DFT results

When B20 AlPt (P213) is calculated with r2SCAN meta-GGA, the heat of formation is -1.12 eV per atom. As measured, it has a formation enthalpy of -47.95 kcal/mol (298 K).
When ordered Ta0.25Nb0.75Si0.75Ge0.25 (Pm) is calculated with vdW-DF-cx (remark: doubtful: the cells may differ in a second way, such as a distortion that only some of them made, so their differences needn't come from the stated change), the heat of formation is -0.35 eV per atom.
We ran SevenNet-0 (machine-learned potential) on the calcium titanium tin oxide Ca2TiSnO6 (P4/mmm) and found that its heat of formation is -2.61 eV per atom.
When ordered Cd0.5Zn0.5GeO3 (R3) is calculated with GGA-PBEsol, the heat of formation is -1.60 eV per atom.
We ran vdW-DF2 on Mn2PdCdSb2 (Pm) (remark: doubtful: the cells may differ in a second way, such as a distortion that only some of them made, so their differences needn't come from the stated change) and found that its heat of formation is 0.05 eV per atom.
We ran DFT-LDA on the lutetium tantalum oxide LuTaO4 (Pnc2) (remark: doubtful: it includes the strain energy of another functional's geometry) and found that its heat of formation is -3.66 eV per atom.
When SnSi2Ge3 (Cc) is calculated with GGA-PBE, the heat of formation is 0.05 eV per atom.
We ran MACE-MPA-0 (machine-learned potential) on NaBaZrBiO6 (P42/mmc) and found that its heat of formation is -2.30 eV per atom.
When ordered ZnS0.25Se0.5Te0.25 (P3m1) is calculated with MACE-MPA-0 (machine-learned potential), the heat of formation is -0.65 eV per atom.
When ordered Ge0.5Sn0.5PbC (P3m1) is calculated with GGA-PBE, the heat of formation is 1.05 eV per atom.
We ran PW91 on C14 Be2V (P63/mmc) (remark: doubtful: it includes the strain energy of another functional's geometry) and found that its heat of formation is -0.21 eV per atom.
We ran GGA-PBEsol on Hf2ZrSi3N8 (P1) and found that its heat of formation is -1.22 eV per atom.